DFT results

1. a 3-atom Sb cluster on Mo(110), with half a layer of O in threefold hollows (2×1), lowest form found, including any reaction with the surface: r²SCAN+rVV10 (remark: it reacts with the surface, and a lower structure may well be missing) shortest Sb-Sb distance within the cluster 3.00 Å, shortest distance to a surface Mo atom 2.76 Å, net Bader charge on the cluster -0.46 e, net Hirshfeld spin moment on the cluster 0.0 μB, adhesion energy against the free cluster frozen in this shape (positive if bound) 7.91 eV